First-principles data

## SnO<sub>2</sub> (amorphous), reaction Sn-O + H2O → Sn-OH + H-O of one molecule with one Sn-O bond, one site chosen for a low-lying transition state, bond length 2.05 Å, 5 O on the attacked Sn, 3 Sn on the leaving O at 106° and 126° to the bond, molecule alongside prior to reaction
r²SCAN+rVV10 results
remark: a learned potential made the glass; other bonds change too
separation between the Sn under attack and the departing O: 2.17 Å
distance of the molecule's oxygen atom from the attacked tin atom: 2.45 Å
O(molecule)–H(transferred) distance: 1.03 Å
distance between the leaving O and the transferred H: 1.53 Å